Q: What does r²SCAN give for hexagonal Hf-Ir-Cu-Al compound Hf3IrCu2Al3 (P-62m, #189)?
A: The interband ε_2 at 0.5 eV is 44, the interband ε_2 at 0.75 eV is 28, the interband ε_2 at 1 eV is 28, the interband ε_2 at 1.25 eV is 29, the interband ε_2 at 1.5 eV is 24 and the interband ε_2 at 2 eV is 20.

Task: estimate the r2SCAN+rVV10 result for orthorhombic Rb2ScSe3 (rubidium scandium selenide) (Cmcm, #63).
Answer: E_form -1.54 eV/atom